compound; system; functional; remark; core-level F 1s binding energy (from the vacuum level of the adsorbate-free surface, calibrated to one measured line) [eV]
bare, unpassivated (001) surface of the monoclinic polymorph of HfO2; "F atom (bonded to C; F-C 1.36 Å; one of 3 alike) of intact adsorbed hexafluoroacetylacetone (enol), 0.95 nm⁻² coverage"; PBEsol ΔSCF on r2SCAN+rVV10 geometries; "its lab check passed, but had no case like this; the surface is metastable, as it has a lower form; at best metastable, as a reacted form is lower; a bond of the surface opens"; 693.29